Within rev-vdW-DF2, F atom adsorbed on the clean Ir(111) surface (surface concentration 0.98E14 cm-2) is found to have a closest bonding distance of adsorbate F to surface Ir of 1.96 Å.